First-principles data

[hybrid DFT (HSE06)] a Ga vacancy near the interface of SiO2 on the polar faces of GaN, 5.9 Å into the GaN from interface 1, the Ga face, (0001), of GaN against SiO2, at a site bonded to 4 N (remark: one site in one model; not converged with the cell's size; an unsure charge correction; this method missed its lab check): effective electron correlation energy, U_eff, of the defect in charge state -1 = 0.36 eV, effective electron correlation energy, U_eff, of the defect in charge state -2 = 0.43 eV
[transition-state theory with Eckart tunneling on PBE0-D3(BJ)//ωB97X-D3(BJ)] vapor-phase conversion of TiBr₄ and Ga(CH₃)₃ into Ti(CH₃)Br₃ and Ga(CH₃)₂Br by exchange of ligands (remark: not checked against measurements): common logarithm of the high-pressure limiting rate coefficient in cm³ molecule⁻¹ s⁻¹ at 100 °C = -16.7, common logarithm of the high-pressure limiting rate coefficient in cm³ molecule⁻¹ s⁻¹ at 200 °C = -16.4, common logarithm of the high-pressure limiting rate coefficient in cm³ molecule⁻¹ s⁻¹ at 300 °C = -16.2, common logarithm of the high-pressure limiting rate coefficient in cm³ molecule⁻¹ s⁻¹ at 400 °C = -16.0
[ωB97X-D3(BJ)] vapor-phase conversion of AlF₃ and SiH(CH₃)₃ into AlHF₂ and SiF(CH₃)₃ by exchange of ligands: reaction entropy change ΔS at 298 K and a pressure of 1 bar = 8.1 J/(mol K), ΔZPE_rxn = -4.0 kJ mol⁻¹
[PBEsol on HSE06 geometries] wurtzite AlN (P63mc), Hf on Al's site next to Si on Al's site, charge +1, spin 1/2, about C1 symmetry, nucleus: N with 1 Si at 1.73 Å, 2 Al at 1.92 to 1.94 Å and 1 Hf at 2.13 Å, 2.13 Å from the atom with the most spin (remark: sensitive to the k-mesh): isotropic hyperfine parameter A_iso of ¹⁴N = 13.9 MHz, ¹⁴N anisotropic hyperfine constant b (A∥ = a + 2b) = 1.25 MHz, e²Qq/h (¹⁴N) = -1.03 MHz, spin-up minus spin-down electron count in the atom's Voronoi cell = 0.057 electrons